DFT results

1. a-AlF3, reaction Al* + 3 F* + 3 CH4(g) → Al vacancy + Al(CH3)3(g) + 3 HF(g) at a top Al atom (originally bonded to 5 F), A = 1.39 nm² per surface cell: RPBE//r²SCAN+rVV10 (remark: r2SCAN+rVV10 missed its lab check on which materials etch; one site of one small amorphous model) overall reaction energy per atom removed 8.03 eV